Calculations on Ni solute at the Σ5(210)[001] STGB in fcc Ag (most stable interstitial site, one solute atom per 0.75 nm²) with r²SCAN (remark: this method missed its lab check) yield a ΔE_seg (bulk Ag substitutional reference, negative = exothermic segregation) of -0.16 eV.